First-principles data

When the initial uptake of tetraisopropoxohafnium after the inhibitor bis(dimethylamino)dimethylsilane (100 Pa; a layer with a one-molecule gap in each cell wherever it stays) on bare W(110) versus amorphous Si3N4 with 4.3 NH2 and 4.3 NH per nm² (precursor at 10 Pa) is calculated with transition-state theory on r2SCAN+rVV10 (no better than guessing on published processes) (remark: this method missed its lab check on sticking probabilities; first steps on ideal surfaces, not a film's selectivity; one patch of a glass that a learned potential made; the slab has a lower form; this approach missed its lab check on selectivity; uptake on W(110) may be too high), the log10 uptake rate on W(110) minus log10 uptake rate on Si3N4 at 150 °C is 0.0, the log10 uptake rate on W(110) minus log10 uptake rate on Si3N4 at 250 °C is 0.0 and the log10 uptake rate on W(110) minus log10 uptake rate on Si3N4 at 350 °C is 0.5.